Simulation summary

Q: What does CCSD(T)//PBE0-D3(BJ) give for the gas-phase reaction GaHCl2 → GaHCl + Cl (remark: not checked against measurements)?
A: The BDE_298 is 423.0 kJ/mol.